DFT results

compound	space group	theory	remark	formation enthalpy [eV per atom]	measured
Na₄H₃Cl	#221	DFT (PBE)	-	-0.54	-
CsAu₃S₂	#164	WC	-	-0.44	-
TaTiWC₃	#107	DFT (r2SCAN)	-	-0.59	-
GaAl₂SbP₂	#156	DFT (PBE)	-	-0.35	-
ordered Hf₀.₅Ti₀.₅N	#187	DFT (LDA)	doubtful: it includes the strain energy of another functional's geometry	-2.31	-
MoRu2	I4/mmm	PET-MAD-S 1.6 (machine-learned potential)	-	0.12	-
La₃Zn₂Ag	#164	PET-OMAD-S (machine-learned potential)	-	-0.34	-
HfMoWC₂	#160	MACE-MPA-0 (machine-learned potential)	-	-0.25	-
β-brass (CuZn)	-	DFT (r2SCAN)	-	-0.10	formation enthalpy = -23.45 kJ/mol (β′, 298 K)
CaCu5-type LaCu₅	#191	PET-OMat-S (machine-learned potential)	-	-0.16	formation enthalpy = -75.7 kJ/mol (298 K)
A15 Ta₃Au	-	PET-OMAD-S (machine-learned potential)	-	-0.08	-
RhAgCu₂	#123	MACE-MPA-0 (machine-learned potential)	-	0.11	-
Al3PN2	I-4m2	PET-OMat-S (machine-learned potential)	-	-0.94	-
K₄IF₃	#221	PBE+D3(BJ)	-	-2.39	-
ordered AlAs₀.₅Sb₀.₅	#115	DFT (r2SCAN)	-	-0.41	-
HfZr₂C₃	#164	AM05	-	-0.93	-
ZrWAlC	#187	PET-OMAD-S (machine-learned potential)	-	-0.41	-
CuAuSn	#139	PET-OMAD-S (machine-learned potential)	-	-0.12	-
In₂AlP₂As	#119	PET-OMAD-S (machine-learned potential)	-	-0.30	-
TaTiC	#156	TPSS	doubtful: it includes the strain energy of another functional's geometry	-0.67	-
Si3GeO8	Immm	DFT (PBEsol)	-	-2.55	-
RuRhAl₂	#123	RPBE	-	-0.89	-
InAl₂P₂Sb	#156	DFT (PBEsol)	-	-0.24	-
ZrIrSi3	I4mm	DFT (PBEsol)	-	-0.60	-